First-principles data

formula, symmetry, case, functional, remark, result
Pb4GeSn3, P-43m, -, PBEsol+SOC, -, density of states within about 0.2 eV of the Fermi level 0.144 states/eV per atom
LuSc3O6, R-3, -, PET-OMat-S (machine-learned potential), without LO-TO splitting, highest zone-center phonon frequency 620 cm-1
AgSO4, P-1, -, PET-OMAD-S (machine-learned potential), -, lowest optical phonon at the zone centre (negative if imaginary) 62.16 cm⁻¹
Cr2Ni, Fd-3m, cell parameters taken from Cr2Ir, PBEsol, -, mean distance to the nearest neighbour 2.469 Å; mean distance from the Ni site to its 16 nearest neighbours 2.768 Å
Sr4NiPtZn2N2, I4/mmm, -, PET-OMat-S (machine-learned potential), -, transverse speed of sound in a polycrystal 2.153 km/s; elastic Debye temperature 255.1 K
AgCd2InS4, I-42m, -, LDA, -, hole mass (harmonic mean over directions) 0.189 m_e; shear modulus (Hill average) 17.49 GPa; Young's modulus (Hill average) 48.22 GPa; elastic constant C11 79.02 GPa; elastic constant C12 59.87 GPa
BaAlIn3, I4mm, -, PBEsol, doubtful, Drude plasma energy (along c) 2.590 eV
AgCuO2, Pmmm, -, vdW-DF-C09, -, "density of states within about 0.2 eV of the Fermi level 0.500 states/eV per atom; mean Fermi velocity 3.384 10⁵ m/s; Drude plasma energy (mean over directions) 3.588 eV; resistivity times mean free path, ρλ (mean over directions) 13.97 10⁻¹⁶ Ω m²"
Ti2PdAu, Fm-3m, cell parameters taken from Sc2PdAu, r²SCAN, -, mean distance to the nearest neighbour 2.893 Å; mean distance from the Ti site to its 8 nearest neighbours 2.893 Å
AgAlSnTe4, I-4, -, BEEF-vdW, -, mean electron effective mass 0.41 m_e
Hg2Tl4Cl3F, C222, -, PET-MAD-S 1.6 (machine-learned potential), -, volume 33.5 Å³/atom
CdMnSn, P4/nmm, -, LDA, not the ground state; doubtful: it includes the strain energy of another functional's geometry, formation energy 0.30 eV/atom
BiF3, Cmcm, -, TASK, -, calculated smallest direct gap 6.643 eV
CuSc2CrO6, C2/m, -, HSE06, -, net magnetic moment 0.30 μB/atom
RbAg2RhF6, R-3, (11-20) in-plane biaxial strain of +1.6%, PBEsol, -, static dielectric constant 6.8
TaSi2C3, P3m1, -, PBEsol, -, density of states within about 0.2 eV of the Fermi level 0.406 states/eV per atom; shear modulus (Hill average) 99.87 GPa; Young's modulus (Hill average) 259.2 GPa; elastic constant C11 414.2 GPa; elastic constant C12 124.1 GPa; elastic constant C13 102.2 GPa